Computed values

LaMnSbO6 [P312], (11-20) surface, 5.1 Å film
functional: r²SCAN+SOC
magnetic moment: 0.33 Bohr magnetons per atom

UAsS(100) [P4/nmm, No. 129], 3.8 Å film
functional: HISS
magnetic moment: 0.73 Bohr magnetons per atom

Hf5Co4Zn [P4/mmm, No. 123]
functional: DFT (PBEsol)
magnetic moment: 0.23 Bohr magnetons per atom

MgVN2(11-20) [R-3m, No. 166], 4.3 Å film
functional: DFT (PBEsol)
magnetic moment: 0.00 Bohr magnetons per atom

PdNi3(110) [P4/mmm, No. 123], 7.3 Å film
functional: DFT (PBEsol)
magnetic moment: 0.61 Bohr magnetons per atom

HfZrVSe6 [R3, No. 146]
functional: r²SCAN+rVV10
remark: doubtful: the cells may be in different spin or electronic states, so their differences needn't come from the stated change
magnetic moment: 0.12 Bohr magnetons per atom

NaCl-type NpSb
functional: HSE03
magnetic moment: 1.94 Bohr magnetons per atom

MnNi3Ga(010) [C2/c, No. 15], 12.9 Å film
functional: HSE06 hybrid DFT
magnetic moment: 1.11 Bohr magnetons per atom